Simulation summary

methylated amorphous SiO2 (a model of SiOCH), with 2.8 Si-CH3 and 1.4 OH per nm², H2 adsorbed on a full inhibitor layer of octylphosphonic acid (bound by OctPO3H2 + OH* → PC8H18O3* + H2O; 0.7 per nm²), 1.45 nm² cell, gas at 10 Pa by transition-state theory on optB88-vdW//r2SCAN+rVV10 (remark: r2SCAN+rVV10 missed its lab check on layers' densities and losses; one patch of a glass that a learned potential made; the slab may have a lower form) -> log10 of the equilibrium fractional coverage by the intact molecule, ignoring reactions (250 °C) -6.5
gas-phase reaction SnI3 → SnI2 + I by a collision-limit estimate on ωB97M-V//PBE0-D3(BJ) (remark: not checked against measurements) -> log10 of an upper bound on the high-pressure rate constant in s⁻¹ (200 °C) 6.1, log10 of an upper bound on the high-pressure rate constant in s⁻¹ (300 °C) 7.9, log10 of an upper bound on the high-pressure rate constant in s⁻¹ (400 °C) 9.1